crystal  space group  system  method  remark  result
NbPSe  Immm  under uniaxial strain of +3% in the [010] direction  PBEsol  -  density of states within about 0.2 eV of the Fermi energy 0.528 states/eV per atom; E_strain 9.888 meV per atom; uniaxial stress (+ tensile, − compressive) 5.322 GPa
AgRu₂Ta  Fm-3m  under 10 GPa pressure  PBE  -  density of states within about 0.2 eV of the Fermi energy 1.309 states/eV per atom; Fermi velocity averaged over the Fermi surface 3.008 10⁵ m/s
Ag₃Ta  Pm-3m  -  WC  -  density of states within about 0.2 eV of the Fermi energy 1.851 states/eV per atom; Fermi velocity averaged over the Fermi surface 2.178 10⁵ m/s
GeNdSi  Imma  (001) plane strained biaxially by -4.5%, remaining dimensions unchanged  r²SCAN  doubtful  density of states within about 0.2 eV of the Fermi energy 0.744 states/eV per atom; degree of spin polarisation around EF 48.77 %
AlIn₂P₂Sb  P3m1  -  SCAN  doubtful  density of states within about 0.2 eV of the Fermi energy 0.020 states/eV per atom
AgAl  P-6m2  +2.4% uniaxial deformation along [0001], cell otherwise fixed  SCAN  -  density of states within about 0.2 eV of the Fermi energy 0.257 states/eV per atom; Fermi velocity averaged over the Fermi surface 10.08 10⁵ m/s
NaZn2Ge2  I4/mmm  +2% uniaxial strain along [001]  PBEsol  -  density of states within about 0.2 eV of the Fermi energy 0.190 states/eV per atom; E_strain 2.609 meV per atom; uniaxial stress (+ tensile, − compressive) 2.231 GPa
CoCuAl2  Pmc21  -  r²SCAN  -  density of states within about 0.2 eV of the Fermi energy 0.404 states/eV per atom
Se₅V₂  I4/mmm  under 4 GPa pressure  r²SCAN  doubtful: the k-mesh, or the interpolation on it, may be too coarse  density of states within about 0.2 eV of the Fermi energy 0.648 states/eV per atom
SiTa  Pnma  -  r²SCAN  -  density of states within about 0.2 eV of the Fermi energy 0.471 states/eV per atom
NiTa  P4/nmm  under 7.5 GPa pressure  r²SCAN  -  density of states within about 0.2 eV of the Fermi energy 0.498 states/eV per atom; Fermi velocity averaged over the Fermi surface 4.857 10⁵ m/s
TaNbN2  P-3m1  +2.4% biaxial strain in the (0001) plane  r2SCAN+rVV10  -  density of states within about 0.2 eV of the Fermi energy 0.207 states/eV per atom
CoCu₂Ti  Pmmm  -  RPBE  doubtful: the average over energy may be far from the value at the Fermi level itself, and can even change the other way  density of states within about 0.2 eV of the Fermi energy 0.610 states/eV per atom
CoCu  P6₃/mmc  -  r²SCAN  -  density of states within about 0.2 eV of the Fermi energy 0.518 states/eV per atom; Fermi velocity averaged over the Fermi surface 5.307 10⁵ m/s; degree of spin polarisation around EF -46.23 %; maximum atom-resolved spin moment 1.908 μB
As₂Mn₂Sr  P-3m1  under biaxial strain of +0.8% in the (0001) plane  PBE  doubtful  density of states within about 0.2 eV of the Fermi energy 0.205 states/eV per atom
AuCu3-type In₃Y  Pm-3m  -  PW91  -  density of states within about 0.2 eV of the Fermi energy 0.458 states/eV per atom